DFT results

zinc-blende GaP (space group F-43m), Ga on P's site, charge -1, spin 1/2, about Cs symmetry, nucleus: P with 4 Ga at 2.35 to 2.37 Å, 3.97 Å from the atom with the most spin / HSE06 / net spin within the atom's Voronoi cell 0.034 electrons / Ns↑ − Ns↓ in the atom's PAW sphere 0.002 electrons / PAW-sphere p spin population of the atom 0.016 electrons / d-orbital spin population in the atom's PAW sphere 0.002 electrons
monoclinic HfO2, W–Sc complex (W_Hf–Sc_Hf), charge 0, spin 1/2, about C1 symmetry, nucleus: Hf with 7 O at 2.04 to 2.23 Å, 3.42 Å from the atom with the most spin / HSE06 / net spin within the atom's Voronoi cell 0.005 electrons / Ns↑ − Ns↓ in the atom's PAW sphere 0.001 electrons / PAW-sphere p spin population of the atom 0.001 electrons / d-orbital spin population in the atom's PAW sphere 0.004 electrons
ZrSiO4 (space group I41/amd), F on O's site, charge 0, spin 1/2, about Cs symmetry, nucleus: Si with 4 O at 1.63 to 1.64 Å, 3.65 Å from the atom with the most spin / HSE06 (remark: this charge is never the stable one) / net spin within the atom's Voronoi cell 0.002 electrons / Ns↑ − Ns↓ in the atom's PAW sphere 0.001 electrons / PAW-sphere p spin population of the atom 0.001 electrons / d-orbital spin population in the atom's PAW sphere 0.001 electrons
hexagonal GaN, vacancy–Mn complex (V_N–Mn_Ga), charge -1, spin 2, about C1 symmetry, nucleus: Ga with 3 N at 1.96 to 2.00 Å, 2.82 Å from the atom with the most spin / PBEsol on HSE06 geometries (remark: may be spin-contaminated) / net spin within the atom's Voronoi cell -0.008 electrons
monoclinic ZrO2 (space group P21/c), Si on Zr's site next to Ti on Zr's site, charge -1, spin 1/2, about C1 symmetry, nucleus: Zr with 7 O at 2.07 to 2.25 Å, 3.37 Å from the atom with the most spin / DD-PBE0 on HSE06 geometries / net spin within the atom's Voronoi cell 0.002 electrons
α-Al2O3, O–La complex (O_i–La_Al), charge +2, spin 1, about C1 symmetry, nucleus: La with 11 O at 2.11 to 3.06 Å, part of the defect, 4.18 Å from the atom with the most spin / PBEsol on HSE06 geometries / net spin within the atom's Voronoi cell 0.033 electrons
zircon-type HfO4Si, P–F complex (P_Si–F_O), charge -1, spin 1/2, about C1 symmetry, nucleus: O with 1 P at 1.78 Å and 2 Hf at 2.04 to 2.08 Å, 1.78 Å from the atom with the most spin / r2SCAN on HSE06 geometries (remark: this charge is never the stable one) / net spin within the atom's Voronoi cell 0.129 electrons
4H-CSi, Al–Al complex (Al_Si–Al_Si), 4H polytype, charge -1, spin 1/2, on the hexagonal site of Si and the hexagonal site of Si, about Cs symmetry, nucleus: Si with 4 C at 1.83 to 1.90 Å, 1.83 Å from the atom with the most spin, mean of 2 alike / HSE06 / net spin within the atom's Voronoi cell 0.000 electrons / Ns↑ − Ns↓ in the atom's PAW sphere -0.002 electrons / PAW-sphere p spin population of the atom -0.006 electrons / d-orbital spin population in the atom's PAW sphere 0.006 electrons
HfZrO4 (space group Pc), Cr on Hf's site, polar orthorhombic phase, Hf and Zr in alternate (001) planes, charge 0, spin 1, about C1 symmetry, nucleus: Cr with 6 O at 1.79 to 2.15 Å, part of the defect and with the most spin / r2SCAN on HSE06 geometries / net spin within the atom's Voronoi cell 2.021 electrons
alpha-quartz SiO2 (space group P3221), C on Si's site next to interstitial Li, charge 0, spin 1/2, about C1 symmetry, nucleus: Si with 4 O at 1.61 to 1.62 Å, 2.92 Å from the atom with the most spin / PBEsol on HSE06 geometries / net spin within the atom's Voronoi cell 0.017 electrons
cubic O3Y2 (space group No. 206), Ge–Ca complex (Ge_Y–Ca_Y), charge +1, spin 1/2, on the Y site with 6 O at a mean 2.28 Å and the Y site with 6 O at a mean 2.28 Å, about C1 symmetry, nucleus: Y with 6 O at 2.20 to 2.46 Å, 2.23 Å from the atom with the most spin / HSE06 / net spin within the atom's Voronoi cell -0.013 electrons / Ns↑ − Ns↓ in the atom's PAW sphere -0.002 electrons / PAW-sphere p spin population of the atom -0.007 electrons / d-orbital spin population in the atom's PAW sphere -0.015 electrons
c-Si, Sb–S complex (Sb_Si–S_Si), charge 0, spin 1/2, about C3v symmetry, nucleus: Si with 4 Si at 2.36 to 2.37 Å, 5.87 Å from the atom with the most spin, mean of 6 alike / HSE06 (remark: the cell is far too small for this state) / net spin within the atom's Voronoi cell 0.008 electrons / Ns↑ − Ns↓ in the atom's PAW sphere 0.002 electrons / PAW-sphere p spin population of the atom 0.001 electrons
rutile O2Sn (space group No. 136), substitutional Bi impurity at the Sn site, charge 0, spin 1/2, about D2h symmetry, nucleus: Sn with 6 O at 2.04 to 2.07 Å, 3.76 Å from the atom with the most spin, mean of 4 alike / DD-PBE0 on HSE06 geometries / net spin within the atom's Voronoi cell 0.003 electrons
2H-AlN, vacancy–Hf complex (V_Al–Hf_Al), charge -1, spin 1/2, about C1 symmetry, nucleus: Al with 4 N at 1.87 to 1.90 Å, 1.87 Å from the atom with the most spin / DD-PBE0 on HSE06 geometries / net spin within the atom's Voronoi cell 0.000 electrons
zinc-blende InP, vacancy–Si complex (V_In–Si_In), charge -1, spin 1/2, about C1 symmetry, nucleus: P with 4 In at 2.56 to 2.60 Å, 4.05 Å from the atom with the most spin / HSE06 / net spin within the atom's Voronoi cell 0.040 electrons / Ns↑ − Ns↓ in the atom's PAW sphere 0.002 electrons / PAW-sphere p spin population of the atom 0.023 electrons
C (space group No. 227), Sn–vacancy pair (V_C–Sn_C), charge 0, spin 1, about D3d symmetry, nucleus: Sn with 6 C at 2.09 Å, part of the defect, 2.09 Å from the atom with the most spin / r2SCAN on HSE06 geometries / net spin within the atom's Voronoi cell 0.003 electrons
rutile O2Ti (space group No. 136), substitutional Ru impurity at the Ti site, charge +2, spin 1, about C2 symmetry, nucleus: Ti with 6 O at 1.89 to 2.13 Å, 3.66 Å from the atom with the most spin, mean of 2 alike / r2SCAN on HSE06 geometries / net spin within the atom's Voronoi cell 0.009 electrons
cubic BN, substitutional Co impurity at the B site, charge 0, spin 1, about Cs symmetry, nucleus: B with 4 N at 1.53 to 1.58 Å, 2.6 Å from the atom with the most spin, mean of 2 alike / r2SCAN on HSE06 geometries / net spin within the atom's Voronoi cell 0.006 electrons
zinc-blende GeSi, O–P complex (O_i–P_Ge), an ordered alloy, charge 0, spin 1/2, about Cs symmetry, nucleus: Si with 1 P at 2.32 Å and 3 Ge at 2.37 to 2.41 Å, 2.32 Å from the atom with the most spin, mean of 2 alike / HSE06 (remark: this charge is never the stable one; probably depends on the cell's size; sensitive to the k-mesh) / net spin within the atom's Voronoi cell 0.070 electrons / Ns↑ − Ns↓ in the atom's PAW sphere 0.007 electrons / PAW-sphere p spin population of the atom 0.017 electrons / d-orbital spin population in the atom's PAW sphere 0.002 electrons
bixbyite In2O3 (space group No. 206), F–Zn complex (F_i–Zn_In), charge -1, spin 1/2, on the In site with 6 O at a mean 2.18 Å, about C1 symmetry, nucleus: O with 3 In at 2.11 to 2.17 Å and 1 Zn at 2.28 Å, 2.63 Å from the atom with the most spin / r2SCAN on HSE06 geometries / net spin within the atom's Voronoi cell 0.103 electrons
zinc-blende GaAs (space group F-43m), interstitial Ir, charge +2, spin 1/2, about Cs symmetry, nucleus: Ga with 4 As at 2.44 to 2.47 Å, 4.1 Å from the atom with the most spin, mean of 2 alike / HSE06 / net spin within the atom's Voronoi cell 0.026 electrons / Ns↑ − Ns↓ in the atom's PAW sphere 0.005 electrons / PAW-sphere p spin population of the atom 0.016 electrons / d-orbital spin population in the atom's PAW sphere 0.004 electrons
β-Ga2O3, Ti–C complex (Ti_Ga–C_O), charge 0, spin 1/2, on the Ga site with 6 O at a mean 2.00 Å and the O site with 3 Ga at a mean 1.87 Å, about Cs symmetry, nucleus: Ti with 1 C at 1.91 Å and 5 O at 1.92 to 2.15 Å, part of the defect, 1.91 Å from the atom with the most spin / PBEsol on HSE06 geometries (remark: this charge is never the stable one) / net spin within the atom's Voronoi cell 0.143 electrons